Calculated properties

Q: What does PBEsol ΔSCF on r2SCAN+rVV10 geometries give for a surface Ga atom (bonded to 3 O, and to N of the adsorbate; 1.0 Å below the adsorbate-free surface's top heavy atom) beside the adsorbed product of the step O-H* + Ta(NtBu)(NEt2)3 → O-Ta(NtBu)(NEt2)2* + HNEt2 on amorphous InGaZnO4 with 6.9 OH per nm² (coverage 0.86 per nm²) (remark: its lab check passed, but had no case like this; one small patch, and a learned potential made the glass; the surface is metastable, as it has a lower form; the product may have lower forms)?
A: The Ga 2p3/2 BE shift from the substrate signal is 0.22 eV.

Task: estimate the PBEsol ΔSCF on r2SCAN+rVV10 geometries result for a surface Ga atom (bonded to 3 As, and to N of the adsorbate; 0.4 Å below the adsorbate-free surface's top heavy atom) beside intact adsorbed HNMe2 on bare GaAs (110) substrate (areal coverage of 0.74 per square nanometer) (remark: its lab check passed, but had no case like this).
Answer: Ga 2p3/2 BE shift from the substrate signal 0.05 eV

Task: estimate the r2SCAN ΔSCF on r2SCAN+rVV10 geometries result for a surface Ga atom (bonded to 3 N, and to O of the adsorbate; level with the adsorbate-free surface's top heavy atom) beside intact adsorbed O2 on bare GaN (101̄0) substrate (areal coverage of 1.01 per square nanometer) (remark: its lab check passed, but had no case like this).
Answer: Ga 2p3/2 BE shift from the substrate signal 0.48 eV, initial-state part of BE(Ga 2p3/2) − BE(substrate Ga 2p3/2) 0.11 eV and final-state relaxation term in BE(Ga 2p3/2) − BE(substrate Ga 2p3/2) 0.37 eV

Q: What does PBEsol ΔSCF on r2SCAN+rVV10 geometries give for a surface Ga atom (bonded to 5 O and F; 2.9 Å below the adsorbate-free surface's top heavy atom) beside reacted SiMe3Cl (split into C3H9Si (on F) and Cl (on Ga)) on fluorinated β-Ga₂O₃(010) slab with terminal F at 2.9 per nm² and bridging F at 8.7 per nm² (areal coverage of 0.73 per square nanometer) (remark: its lab check passed, but had no case like this; the surface is metastable, as it has a lower form; other products may be lower)?
A: The Ga 2p3/2 BE shift from the substrate signal is 0.00 eV.

Task: estimate the r2SCAN ΔSCF on r2SCAN+rVV10 geometries result for a Ga atom (bonded to 3 C, and to N of the surface) of intact adsorbed GaMe3 on β-Si₃N₄ (101̄0) facet functionalized with NH₂ at 4.5/nm² and NH at 4.5/nm² (areal coverage of 0.76 per square nanometer) (remark: not checked against measurements).
Answer: shift in gallium 2p3/2 core-electron binding energy (ΔCEBE) from Ga bonded to 3 C in the free Ga(CH₃)₃ molecule -2.74 eV, initial-state Ga 2p3/2 chemical shift relative to Ga bonded to 3 C in gaseous trimethylgallium (GaMe3) -1.54 eV and screening contribution to the Ga 2p3/2 binding-energy shift relative to gas-phase TMGa (Ga bonded to 3 C) -1.20 eV

Task: estimate the RPBE ΔSCF on r2SCAN+rVV10 geometries result for a Ga atom (in a molecule with no bond to the surface; bonded to 3 C) of intact adsorbed GaEt3 on 1 ML H(fcc)/Ru(0001) (areal coverage of 0.99 per square nanometer) (remark: not checked against measurements; a charge-transfer final state, so the main line may lie higher).
Answer: ΔBE Ga 2p3/2 + φ (ref. Ga bonded to 3 C in gaseous GaEt3, φ of the adsorbate-free surface) -1.61 eV

Task: estimate the r2SCAN ΔSCF on r2SCAN+rVV10 geometries result for a Ga atom (in C2H6Ga; bonded to 2 C, and to Si of the surface) of reacted GaMe3 (split into C2H6Ga (on Si) and CH3 (on Si)) on unpassivated Si(111) surface in the 2×2 adatom–rest-atom structure (areal coverage of 0.65 per square nanometer) (remark: not checked against measurements; the real surface's full reconstruction is left out; other products may be lower).
Answer: shift in gallium 2p3/2 core-electron binding energy (ΔCEBE) from Ga bonded to 3 C in the free Ga(CH₃)₃ molecule -1.12 eV, initial-state Ga 2p3/2 chemical shift relative to Ga bonded to 3 C in gaseous trimethylgallium (GaMe3) 1.16 eV and screening contribution to the Ga 2p3/2 binding-energy shift relative to gas-phase TMGa (Ga bonded to 3 C) -2.28 eV